Computed values

vdW-DF-cx predicts that a Cd(Si) center in tetragonal dizirconium silicide (Zr2Si) in I4/mcm (25% Cd) has an electronic DOS in a window of about ±0.4 eV centered on the Fermi energy of 0.788 states/eV per atom. r2SCAN+SOC predicts that a V(Sr)[0] center in tetragonal SrPtAl6 in P4/mmm (32-atom cell) has an electronic DOS in a window of about ±0.4 eV centered on the Fermi energy of 0.304 states/eV per atom. HSE predicts that a Ga(Ti)[0] center in tetragonal TiIr2Ga in P4/mmm (32-atom cell) has an electronic DOS in a window of about ±0.4 eV centered on the Fermi energy of 0.253 states/eV per atom. r2SCAN+SOC predicts that a V(Rh)[0] center (site 4 of 4) in tetragonal Ti2Rh9Cu in P4/mmm (48-atom cell) has an electronic DOS in a window of about ±0.4 eV centered on the Fermi energy of 0.886 states/eV per atom. HSE gives trigonal Y2Pd6P3 in P31m an electronic DOS in a window of about ±0.4 eV centered on the Fermi energy of 0.364 states/eV per atom. r²SCAN gives a V(N)[0] center in orthorhombic dihafnium nitride (Hf2N) in Pnnm (24-atom cell) an electronic DOS in a window of about ±0.4 eV centered on the Fermi energy of 0.458 states/eV per atom. SCAN gives rhombohedral CrSnO2 in R-3m an electronic DOS in a window of about ±0.4 eV centered on the Fermi energy of 0.115 states/eV per atom, an electron spin polarization in an energy window around EF of -0.97 % and a largest local spin magnetic moment μ_spin of 2.875 μB. optB88-vdW predicts that hexagonal YPd2Al3 in P6/mmm has an electronic DOS in a window of about ±0.4 eV centered on the Fermi energy of 0.422 states/eV per atom. r²SCAN gives a Si(Al) center in hexagonal Ti3Ir2NiAl3 in P-62m (1 in 9) an electronic DOS in a window of about ±0.4 eV centered on the Fermi energy of 0.350 states/eV per atom. r²SCAN gives trigonal Ti2WRu6Al3 in P-3m1 an electronic DOS in a window of about ±0.4 eV centered on the Fermi energy of 0.490 states/eV per atom. GGA-PBEsol predicts that a B(N) center (site 3 of 5) in trigonal Ti4Mo4C3N5 in P3m1 (20% B) has an electronic DOS in a window of about ±0.4 eV centered on the Fermi energy of 0.580 states/eV per atom. OFR2 gives a neutral Ca vacancy in CaPtPdAl2 in P4/nmm (40-atom cell) an electronic DOS in a window of about ±0.4 eV centered on the Fermi energy of 0.466 states/eV per atom.